Simulation summary

[rev-vdW-DF2] TiI adsorbed on Si/Ti-terminated Ti5Si3(0001) (remark: this method missed its lab check; some starts fell apart, so it may be short-lived): formation energy (against Ti(s), HI(g) and H2(g)) = -2.55 eV
[HSE06-D3(BJ) on r2SCAN+rVV10 geometries] R-type H-MoTe2 homobilayer with AbA BcB registry, in-plane lattice strained -4% along both axes, site letters run upward, cations lowercase and anions uppercase (remark: not checked against measurements): electrostatic potential step (vacuum above minus below) = -32.1 mV
[GGA-PBEsol] CuBe (space group Pm-3m), r2SCAN structure: product ρλ of resistivity and mean free path (constant mean free path) = 6.36 ×10⁻¹⁶ Ω m²
[HSE06] IGZO (InGaZnO4) (space group P2/m), Ir substituting for Ga, ordered cation arrangement, most stable geometry at each charge q (remark: not checked against measurements): transition level above valence band (+2/+1) = 1.34 eV, pressure coefficient of the transition level's height above the valence band (+2/+1) = -21 meV/GPa, pressure coefficient of the transition level's depth below the conduction band (+2/+1) = 44 meV/GPa
[LAK with a full core hole on r2SCAN geometries] indium zinc oxide (amorphous, 1 In per 3 Zn), O atom (neighbours Zn at 1.93 Å (which has 4 O), Zn at 1.93 Å (4 O), Zn at 2.05 Å (4 O), In at 2.12 Å (6 O)), defect-free quenched configuration #4, spectral broadening 1 eV, measured ZnO peak used as the energy calibration standard (remark: such values missed their lab check; a learned potential made the glass): onset of the O K-edge absorption (where the cross-section reaches 0.25 Mb) = 532.02 eV, centroid of the O K-edge absorption (over 528 to 548 eV) = 538.78 eV, peak energy of the O K-edge absorption (1st of 3 peaks) = 533.8 eV, peak energy of the O K-edge absorption (2nd of 3 peaks) = 536.9 eV, peak energy of the O K-edge absorption (3rd of 3 peaks) = 545.9 eV
[RPBE//rev-vdW-DF2] CCHCC(a) → CHC(a) + C2(a), CoAl(110), Al/Co termination (remark: not checked against measurements; the program warned about an electronic state): reaction energy (each species adsorbed separately) = 0.64 eV
[r2SCAN+rVV10] polar orthorhombic ZrO2 doped with 12.5% Ce (cation-site basis), dopant-ordered by filling adjacent cation planes perpendicular to the Pca2_1 c axis in turn, zero external stress, Zr28Ce4O64 periodic cell, one domain, index 1 for the long axis and 3 for the polar axis, pointing along P relative to fluorite (remark: not checked against measurements): elastic constant C11 = 347 GPa, elastic constant C22 = 379 GPa, elastic constant C33 = 369 GPa, elastic constant C23 = 131 GPa, elastic constant C13 = 112 GPa, elastic constant C12 = 144 GPa
[RPBE//PBE0-D3(BJ)] gas-phase reaction Cu(Me-amd) → Cu + Me-amd, Me-amd: N,N'-dimethylacetamidinate (remark: not checked against measurements): reaction enthalpy at 298 K = 206.0 kJ/mol
[B2GP-PLYP-D3(BJ)//ωB97X-D3(BJ)] gas-phase dissociative ionization e⁻ + InMe2(OiPr) → InMe2⁺ + OiPr + 2 e⁻ (remark: not checked against measurements): thermochemical threshold energy at 0 K = 9.30 eV
[r2SCAN with semicore states] amorphous InGaZnO_x (In/Ga/Zn molar ratio 1/3/2), In atom (bonded to 5 O at 2.08 to 2.30 Å), quenched structure 5, no defects (remark: such values missed their lab check, which had only other elements; a learned potential made the glass; the sign means little, as η is near 1): quadrupole coupling C_Q of ¹¹⁵In = 301 MHz
[harmonic transition-state theory on RPBE//rev-vdW-DF2] BHF(ads) → BH(ads) + F(ads) on the Mo(110) surface: log10 of the forward rate constant in s⁻¹ (200 °C) = -0.9, log10 of the forward rate constant in s⁻¹ (300 °C) = 1.4, log10 of the forward rate constant in s⁻¹ (400 °C) = 3.1, log10 of the backward rate constant in s⁻¹ (300 °C, per site at unit coverages) = 4.3
[r2SCAN+rVV10] polar orthorhombic (Pca21) ZrO2 with Ba on 3.12% of the cation sites and compensating vacancies on 1.56% of the O sites, (001) film at +3% biaxial strain, one quasi-random Zr31BaO63 cell, uniform polarization reversal with oxygen crossing the cation planes, through Pbcm: mean travel of the anions relative to the cations = 0.763 Å, effective charge of an anion over its travel = -2.11 e
[PBE0-D3(BJ)/SMD//B3LYP-D4] neutral Si–N bond hydrolysis in Si(OH)3–NHBH2 (SiBN cluster model) in water, neat H₂O, associative path, 3 added explicit H₂O (remark: this method missed its lab check): Gibbs energy of the reactant complex relative to the separated reactants (25 °C) = 8.8 kJ/mol, Gibbs energy of the intermediate relative to the separated reactants (adduct, 25 °C) = 87.8 kJ/mol, Gibbs energy of the second transition state relative to the separated reactants (Si-N breaks and H transfer, 25 °C) = 104.0 kJ/mol, Gibbs energy of the product complex relative to the separated reactants (25 °C) = -31.2 kJ/mol
[r2SCAN+rVV10] wurtzite GaN alloyed with Zn and Si at 12.5% and 12.5% of the cation sites, respectively, no applied stress, one SQS realization with cell contents Ga36Zn6Si6N48: volume per cation site = 22.18 Å³, c/a ratio = 1.630, mean internal parameter u = 0.3765
[r2SCAN+rVV10] free-standing (011) slab of monoclinic (P21/c) ZrO2 with 8 cation layers, uncovered surfaces, 2×1 periodic cell (remark: not checked against measurements; the k-mesh can miss a band edge): electron affinity (from the bulk band edge, mean of both faces) = 2.15 eV
[r²SCAN] interstitial Ru in amorphous TiN, optimized from starting points in the largest free-volume pockets, avg. over sites (remark: a learned potential made the glass): Bader charge of Ru (at rest) = -0.14 e, Bader volume of Ru (at rest) = 16.3 Å³, magnetic moment of Ru (at rest) = 0.0 μB, distance from Ru to its nearest atom (at rest) = 2.03 Å
[HSE06] substitutional N at the O site in a-InGaZnO with In:Ga:Zn = 3:1:1, original local environment of the O site: 1 Ga at 1.86 Å, 1 Zn at 2.06 Å, 2 In at 2.34 and 2.48 Å (remark: a learned potential made the glass; not checked against measurements, and a related check on crystals missed; one site in one model): transition level above valence band (+1/-1) = 1.99 eV
[r2SCAN + a Boltzmann size-effect model] CrB-type HfAl, (001) single crystal, in-plane transport perpendicular to [100], fully diffuse surface scattering (p = 0) (remark: not checked against measurements; its bulk resistivity comes from a calculation that missed its lab check): square-wire resistivity at 295 K (5 nm wide) = 90.4 μΩ cm, square-wire resistivity at 295 K (10 nm wide) = 66.1 μΩ cm, square-wire resistivity at 295 K (20 nm wide) = 54.2 μΩ cm
[B2GP-PLYP-D3(BJ)//ωB97X-D3(BJ)] the gas-phase ion-pair formation e⁻ + Al(vinyl)2 → Al(vinyl)⁺ + C2H3⁻ + e⁻ (remark: not checked against measurements): thermochemical threshold energy at 0 K = 9.42 eV
[ωB97M-V//ωB97X-D3(BJ)] gaseous Mo(PMe3)2⁺, sextet, cation of: bis(trimethylphosphine)molybdenum: electronic energy of the quartet relative to the sextet = 0.68 eV
[rev-vdW-DF2] CHCCH adsorbed on Ni/Si-terminated NiSi(111) precovered with 10.4 Si per nm², 1.16 nm² cell (remark: the surface itself rearranges): net Bader charge on the adsorbate = -2.48 e, work function change on adsorption = -0.36 eV, highest harmonic wavenumber of the adsorbate = 2976 cm-1
[ωB97M-V//ωB97X-D3(BJ)] polar dissociation of an isolated SnF2Cl2 molecule to SnF2Cl⁺ and Cl⁻ by electron impact (remark: not checked against measurements): thermochemical threshold energy at 0 K = 9.50 eV
[HSE06] baddeleyite-type hafnia, La substituting for Hf adjacent to an O vacancy defect, O sublattice position coordinated by 3 Hf atoms, mean separation 2.08 Å, total spin magnetization 0 μB (charge state -1), 1 μB (charge state -2) (remark: from an extrapolated curve; such barriers missed their lab check, and real ones can be far lower): Marcus capture barrier (electron capture at charge -1) = 0.10 eV
[RPBE] lone Cu adatom on an Ir-doped Cu(111) surface (1/4 of top-layer sites substituted) (remark: not checked against measurements; the added element's arrangement is assumed): hopping diffusion barrier in the easiest direction = 0.331 eV